α-zinc metaphosphate, (100) surface, outermost layer 2 O, subsurface P and O, from the bulk band edges | DFT-HSE06 | E_vac − E_VBM 12.0 eV
yttrium aluminum selenide (YAlSe₃) (space group Ama2, #40) | r2SCAN+rVV10 | layer thickness between outermost atomic planes 7.84 Å | interlayer distance in the bulk crystal 10.93 Å | distance of closest approach between atoms of different layers 3.72 Å
L21 AlCo₂Cr, (110) surface, outermost layer AlCo2Cr, subsurface AlCo2Cr | DFT-r2SCAN | average surface stress (fxx + fyy)/2 (positive in tension) 0.5 N/m
Ag4TeSe5 (space group I4/m) | DFT-r2SCAN | mean atomic volume 22 Å³ per atom